First-principles data

isolated slab with 5 metal-atom layers built from bulk ferroelectric Pca21 ZrO2 in the (111) orientation, polar along c, each face carrying 1 HCl per 46 Å² surface cell by one-shot HSE06 on r2SCAN+rVV10 orbitals and geometries (remark: not checked against measurements; it may have no barrier to the lower form; sensitive to the arrangement of H; only metastable; the k-mesh can miss a band edge) -> ionisation energy (polarization's positive face) 5.99 eV, ionisation energy (polarization's negative face) 8.50 eV, electron affinity (polarization's positive face) 2.13 eV, electron affinity (polarization's negative face) 4.64 eV, calculated band gap (counting any surface states) 3.9 eV
isolated slab with 8 metal-atom layers built from bulk ferroelectric Pca21 HfO2 in the (011) orientation, polar c direction, ε_∥ = -3% (biaxial), each 35 Å² cell carrying 1 extra OH⁻ on its positive surface and 1 extra H⁺ on its negative surface by HSE06 on r2SCAN+rVV10 geometries (remark: this method missed its lab check; it may have no barrier to the lower form; sensitive to the arrangement of H; only metastable; the k-mesh can miss a band edge) -> ionisation energy (from the bulk band edge, polarization's positive face) 8.01 eV, ionisation energy (from the bulk band edge, polarization's negative face) 7.19 eV